DFT results

Pt3Tl (Pm-3m); HISS; volume 16.4 Å³ per atom
monoclinic In<sub>3</sub>GaN<sub>2</sub>As<sub>2</sub> (Cm), (010) plane strained biaxially by +1%, remaining dimensions unchanged; revM11; calculated smallest direct gap 4.040 eV